Formula, Symmetry, System, Theory, Cell length c [Å], Density ρ [g/cm³], Average distance from each atom to its closest neighbor [Å], Shortest bond length from Fe to its first coordination sphere [Å], Maximum first-shell bond length around iron [Å], ε_⊥ (normal to the (100) plane) [%]
Mn3Fe3Sn2N2, #115, under biaxial strain of +1.6% in the (100) plane, DFT-PBE, 7.969, 8.121, 2.120, 1.931, 1.986, -1.219